substitutional N at the O site in amorphous InGaZnO4 quenched at 3 K/ps, oxygen position formerly bound to gallium (1.85 Å) and zinc (2.03, 2.07, 2.09 Å), electron chemical potential at the CBM, atomic references ½N2 and ½O2 by HISS (remark: a learned potential made the glass; not checked against measurements, and a related check on crystals missed; one site in one model) → formation energy of the defect in the +1 charge state 5.95 eV, formation energy of the defect in the -1 charge state 3.34 eV
CH3C(CH)(O)C(CH)CH2(ads) on Ru(10-11) by r2SCAN+rVV10//rev-vdW-DF2 (remark: the same calculation in rev-vdW-DF2 missed its lab check) → reaction energy to form it from the gases CH4, H2O and H2 5.22 eV
adsorbed BCl2 on Mo(110) with preadsorbed B at 23.2 atoms/nm², supercell area of 1.12 nm² by RPBE//rev-vdW-DF2 (remark: the same calculation in rev-vdW-DF2 missed its lab check on clean surfaces) → reaction energy to form it from the gases HCl, BH3 and H2 -1.93 eV